Simulation summary

r²SCAN predicts that Ba12Br5F19 [P-62m] has a magnetization M of 0.00 Bohr magnetons per atom. r²SCAN gives enargite-type Cu3SbS4 a magnetization M of 0.00 Bohr magnetons per atom. HSE06 gives orthorhombic Li6 O2 Te1 [Pmmn, #59] a magnetization M of 0.00 Bohr magnetons per atom. r²SCAN gives rhombohedral C1 Sb1 Ti2 [R-3m, #166] a magnetization M of 0.00 Bohr magnetons per atom. r²SCAN+rVV10 predicts that orthorhombic Na2 O4 Sn3 Yb9 [Cmmm, #65] (remark: the magnetic order is undecided) has a magnetization M of 0.01 Bohr magnetons per atom. r²SCAN predicts that Pd6Sn2B [Fm-3m] has a magnetization M of 0.00 Bohr magnetons per atom. r²SCAN+rVV10 predicts that monoclinic Mn1 Re1 S36 W16 [Pm, #6] has a magnetization M of 0.00 Bohr magnetons per atom. r²SCAN+rVV10 predicts that monoclinic Cs1 Gd1 Lu1 O4 Rb1 [P2/m, #10] has a magnetization M of 0.00 Bohr magnetons per atom. r²SCAN+U gives cubic ferric molybdate (Fe2Mo3O12) [Ia-3d, #230] a magnetization M of 0.00 Bohr magnetons per atom. r²SCAN predicts that tetragonal Al1 Cu1 Te4 Zn2 [I-42m, #121] has a magnetization M of 0.00 Bohr magnetons per atom. r²SCAN+rVV10 gives monoclinic Cu3 I1 Se48 Ti24 Zn1 [Pm, #6] a magnetization M of 0.00 Bohr magnetons per atom. LAK predicts that triclinic Li1 Mg8 P31 Si16 Zn8 [P1, #1] has a magnetization M of 0.00 Bohr magnetons per atom.